Computed values

At the DFT (r2SCAN) level, Sc2Co5SnB2 (space group P4/mbm) shows a number of 3d electrons per scandium atom in filled states of 1.9, an occupied Sc 3d band center relative to the Fermi level of -2.51 eV, a number of 3d electrons per cobalt atom in filled states of 7.9, an occupied Co 3d band center relative to the Fermi level of -2.10 eV, a number of 5s electrons per tin atom in filled states of 1.3 and an occupied Sn 5s band center relative to the Fermi level of -8.67 eV.